Calculated properties

crystal	symmetry	system	method	remark	result	experiment
monoclinic TiV2O7	P21/c	-	r2SCAN+U	-	compression modulus 44 GPa	-
Ba5AgV3O12	P63/m	temperature: 300	Boltzmann equation in r2SCAN+U	-	mean fractional linewidth ⟨Γ/ω⟩ at room temperature from the r2SCAN+U phonon Boltzmann equation 11.71 %	-
FeCo2Ni	P4/mmm	(221) surface	DFT-r2SCAN	-	work function 4.6 eV	-
rhombohedral NiPd(BO3)2	R-3	temperature: 300	Boltzmann equation in r2SCAN+U	without scattering by spins	r2SCAN+U direction-averaged lattice thermal conductivity κ_L at room temperature 29.7 W m-1 K-1; lattice thermal conductivity along the least conductive direction at room temperature (BTE, r2SCAN+U) 21.69 W m-1 K-1; r2SCAN+U Boltzmann-transport phonon thermal conductivity anisotropy factor (highest/lowest direction) at room temperature 1.55	-
orthorhombic Ca2NbO4	Pbam	-	DFT-HSE06	-	HSE06 maximum zone-center phonon frequency without the non-analytical term correction 708 cm^-1; IR intensity of the strongest mode (HSE06) 1892 km/mol per formula unit; total IR intensity per unit volume (HSE06) 65.84 km/mol per Å³; fraction of the total IR intensity in the strongest line (HSE06) 32 %; HSE06 frequency of the most intense IR mode 317 cm^-1	-
Sc2ZnB6	R-3m	-	DFT-r2SCAN	-	compression modulus 185 GPa	-
Li2Hf3N4	R-3m	-	DFT-r2SCAN	-	magnetic moment 0.0 μB/atom	-
tetragonal Ba3Zr2O7	I4/mmm	-	an optimally tuned hybrid (PBE-based, with a spin-orbit correction)	-	min. direct gap minus E_g (optimally tuned hybrid DFT) 0.13 eV	-
trigonal Ga4OSe5	P3m1	-	DFT-r2SCAN	-	mean atomic volume 24 Å³/atom	-
monoclinic ordered Hf0.5Zr2.5N4	Cm	(001) facet	DFT-r2SCAN	may be polar	E_surf 1.7 J m-2	-
tetragonal ZnAl	I41md	-	r2SCAN, from the optical spectrum	-	intraband plasma energy ħω_p 8.59 eV	-
tetragonal ThBiSb	P4/nmm	-	r2SCAN+rVV10	-	mean atomic volume 31 Å³/atom	-
MgSiO3 ilmenite	-	-	DD-r2SCANH	-	computed band gap 10.3 eV	MgSiO3 (enstatite, Pbca): band gap = 8.8 eV (300 K, normal-incidence specular reflectance)
orthorhombic Cs2NaInSb2	Ibam	-	r2SCAN+rVV10	-	magnetic moment 0.0 μB/atom	-
tetragonal TlPb2Mg2V3O12	I41/acd	-	r2SCAN+U	-	compression modulus 98 GPa	-
CoSnTa2O8	Immm	-	r2SCAN+U, with HSE06's ε∞	-	highest Γ-point phonon frequency including LO–TO splitting 833 cm^-1; birefringence in the static limit 6.34	-